LAK on r²SCAN geometries run on amorphous GaZnO_x (Ga/Zn = 5/1), Ga atom (bonded to 4 O; 2.89 Å from the defect) at interstitial H (charge -1; as a hydroxyl; nearest metals Ga at 2.4 Å, Ga at 2.5 Å, Ga at 2.5 Å, Ga at 2.7 Å and Ga at 2.9 Å) (remark: such values missed their lab check; a learned potential made the glass; metals trap two of the electrons; includes a lasting rearrangement of the glass) finished: quadrupole coupling C_Q of ⁷¹Ga = 12.3 MHz
r²SCAN run on cubic gallium(III) arsenide, defect pair of a B-for-Ga substitution and a Cu-for-Ga substitution (BGa–CuGa), charge -2, Cs symmetry, local vibrational mode: the highest of 3 finished: harmonic wavenumber = 514 cm-1, harmonic wavenumber (64-site cell, one k-point) = 524 cm-1, harmonic wavenumber (¹⁰B in place of ¹¹B at the defect's B) = 537 cm-1
rev-vdW-DF2 run on the reaction AlCl3* → AlCl2* + Cl* on Al-terminated γ-TiAl(110) precovered with 17.5 Al per nm², 1.37 nm² cell (remark: this method missed its lab check on clean surfaces' barriers) finished: activation barrier from the adsorbed reactant = 0.22 eV, energy of the transition state relative to the gas-phase reactant = -1.28 eV, energy of the transition state less that on the clean surface, both relative to the gas = 0.51 eV
HSE06 on r²SCAN geometries run on amorphous Ga-Zn oxide (Ga:Zn = 1:5), H on metal at an O vacancy holding two H (charge 0) (remark: such values missed their lab check, which had only other elements; a learned potential made the glass; most sites include a lasting rearrangement of the glass) finished: size of the quadrupole coupling C_Q of ²H (mean over the 4 sites where it's bonded to 3 Zn) = 0.050 MHz
r²SCAN+rVV10//rev-vdW-DF2 run on reaction Co(EtCp)2* → Co(cyclo[C(CHCH3)CHCHCHCH])(EtCp)* + H* on Si-terminated CoSi2(111) precovered with 2.7 N(CH3)2 per nm², supercell area of 1.49 nm² (remark: the same calculation in rev-vdW-DF2 missed its lab check on clean surfaces' barriers) finished: activation barrier from the adsorbed reactant = 1.28 eV, energy of the transition state relative to the gas-phase reactant = -0.19 eV, energy of the transition state less that on the clean surface, both relative to the gas = 0.43 eV
GGA-PBEsol run on (101)-oriented alpha-cristobalite SiO2 with 4.9 Q3 Si-OH surface sites per nm², band of the bend of OH bonded to Si (mixed with the Si-O stretch of OH bonded to Si; motion of the slab's own bonds; the lower in wavenumber of 2 such; one mode per cell) at the reacting site before the step O-SiMe3* + Sn(NMe2)4 → O-Sn(NMe2)3* + SiMe3(NMe2) (earlier: SiMe3(NMe2) binds at O-H and loses NMe2 as HNMe2), 1.6 nm² surface cell (remark: not checked against measurements) finished: infrared intensity (per cell, field normal to the surface) = 5.1 km/mol
DD-PBE0 on HSE06 geometries run on baddeleyite-type hafnia, defect pair of a Ba-for-Hf substitution and a Ti-for-Hf substitution (BaHf–TiHf), charge -1, spin 1/2, about C1 symmetry, nucleus: Ba with 8 O at 2.37 to 3.14 Å, part of the defect, 4.39 Å from the atom with the most spin (remark: this charge is never the stable one) finished: quadrupole coupling eQVzz/h of ¹³⁷Ba = -116 MHz, net spin on the atom (in its Voronoi cell) = 0.012 electrons
RPBE//rev-vdW-DF2 run on the reaction SiH3N(CH3)2* → N(CH3)2* + SiH3* on Ni-terminated δ-Ni2Si(100) (axes b < a < c) precovered with 5.7 Cl per nm², 1.05 nm² cell (remark: the layer rearranges into a higher form than its reference, and a lower one may exist; it may split as it lands) finished: activation barrier from the adsorbed reactant = 1.43 eV